DFT results

triclinic PdAu2I2Cl2 [P-1, No. 2] by r2SCAN+rVV10 => crystal density 7.13 g/cm^3, E_hull (compound itself excluded from the hull) 42 meV/atom, crystal binding energy relative to isolated atoms 2.80 eV atom⁻¹
trigonal Eu2PBr2 [P-3m1, No. 164] by r2SCAN+rVV10 => V/N 30.3 Å³/atom
NaMnSb [P4/nmm] by r2SCAN => magnetic moment 0.00 Bohr magnetons per atom
Tl2BaCu2Se5 [P2221] by PBEsol with ACBN0's U's => mean Hubbard parameter U for the p states of the most electronegative anion (ACBN0) 2.2 eV
GdMnFe [Imma] by r2SCAN => V/N 18.7 Å³/atom
trigonal CsLi3Hg2S4 [P3m1, No. 156] by G0W0 from r2SCAN (with r2SCAN's spin-orbit coupling added) => calculated lowest direct G₀W₀ quasiparticle gap including SOC 2.07 eV, calculated offset of the smallest direct gap above the band gap in G0W0 with SOC 0.00 eV
rhombohedral Ra3Sm4O9 [R32, No. 155] by r2SCAN => E_form -3.29 eV atom⁻¹
PbMg(TeO3)2 [P3m1] by r2SCAN => magnetic moment 0.00 Bohr magnetons per atom